First-principles data

Formula  System  Functional  Remark  Result
H_O (one H on an O site) in amorphous In-W-Zn oxide with In:W:Zn = 3:1:2  sample of 12 electron-trapping sites, Fermi energy at the conduction band edge  HISS  a learned potential made the glass; not checked against measurements; single trapped electrons weren't searched, and may be lower in hybrids  share of sites whose stable charge is -1 67 %; share of sites whose stable charge is +1 33 %
H interstitial in low-density amorphous InGaZnO$_{4}$ (5.24 g/cm³)  sample of 32 electron-trapping sites, Fermi energy at the conduction band edge  DFT-HSE06  a learned potential made the glass  share of sites whose stable charge is -1 3 %